Calculations on PdPtInPb (010) (Cmcm) with DFT-PBEsol yield a surface energy of 0.62 J/m2. With DFT-r2SCAN, we obtain for KSnF3 (P2_13) a magnetic moment of 0.00 μB/atom. Calculations on Ba4Sb6O19 (Pn-3) with DFT-r2SCAN yield a density of 5.89 g/cm³, an energy above competing phases of 53 meV/atom and a cohesive energy of 4.76 eV/atom. Calculations on V3As2O9 (P4bm) with r2SCAN+U (remark: the magnetic order is undecided) yield a largest atomic moment of 0.72 μB, a magnetisation of 0.00 T and a lead of parallel spins over the best other order of -2 meV per magnetic atom. With DFT-HSE06, we obtain for Al2GeTe2 (P2_1/m) a calculated least direct gap of 2.18 eV and a calculated band gap with spin-orbit coupling of 1.99 eV. With r2SCAN+rVV10, we obtain for K3IrSn12 (Fm-3) a magnetic moment of 0.00 μB/atom. Calculations on a neutral Fe vacancy in WMnFeAl (F-43m) with DFT-r2SCAN yield a change of the net moment by a vacancy of 0.00 μB. With DFT-r2SCAN, we obtain for Ti2Ta4C5 (C2/m) a shear modulus of 182 GPa and a Young's modulus of 442 GPa.